Computed values

PBEsol on HSE06 geometries predicts that Mn on the In site in c-indium oxide (0 charge state, total spin 2, In site with 6 bonds to O averaging 2.19 Å, approximate point group C2) has a total net spin on indium atoms of 0.15 electrons, a total net spin on manganese atoms of 3.57 electrons and a total net spin on oxygen atoms of 0.28 electrons.